First-principles data

| Formula | Space group | System | Theory | DFT-r2SCAN adsorption energy of atomic hydrogen [eV] |
|---|---|---|---|---|
| MnCo4Ge6 | I-42m, tetragonal | (112) surface plane | r2SCAN | -0.86 |